{"compound": "clean hexagonal La2O3(0001) after uptake of 7.5 HBr/nm²", "system": "1.20 nm^2 surface supercell", "method": "r2SCAN+rVV10", "remark": "a rebuilt layer, which a real surface needn't reach; from a provisional projection", "mean ICOHP in the starting surface of the lanthanum–oxygen back bonds that remain intact, surface La subsequently bonded to 1 added Br [eV]": -3.58, "final-state average ICOHP of the unbroken back bonds to O of surface La atoms having 1 added Br neighbours [eV]": -3.39}
{"compound": "rearranged, initially bare monoclinic ZrO2(001) surface in which 2.8 O atoms per nm² have each been replaced by 2 F", "system": "1.07 nm^2 surface supercell", "method": "r2SCAN+rVV10", "remark": "from a provisional projection", "mean ICOHP in the starting surface of the zirconium–oxygen back bonds that remain intact, surface Zr subsequently bonded to 2 added F [eV]": -4.62, "final-state average ICOHP of the unbroken back bonds to O of surface Zr atoms having 2 added F neighbours [eV]": -4.74}
{"compound": "fluorinated rutile GeO2(110), with 5.6 terminal F and 5.6 bridging F per nm², after replacing 1.9 O per nm² by 2 F each", "system": "1.07 nm² cell", "method": "r2SCAN+rVV10", "remark": "a rebuilt layer, which a real surface needn't reach; from a provisional projection; sensitive to the slab's thickness", "initial mean ICOHP of the Ge–O back bonds that survive modification, for surface Ge that ends up lifted and bonded to 1 added F [eV]": -6.38, "mean post-modification ICOHP of the unbroken back bonds to oxygen for a lifted surface germanium atom bonded to 1 of the added fluorine atoms [eV]": -8.59}
{"compound": "α-quartz SiO2(10-10) with 7.6 vicinal silanols per nm², after replacing 5.3 OH per nm² by F", "system": "1.31 nm^2 surface supercell", "method": "r2SCAN+rVV10", "remark": "from a provisional projection", "mean ICOHP in the starting surface of the silicon–oxygen back bonds that remain intact, surface Si subsequently bonded to 1 added F [eV]": -9.03, "final-state average ICOHP of the unbroken back bonds to O of surface Si atoms having 1 added F neighbours [eV]": -9.14}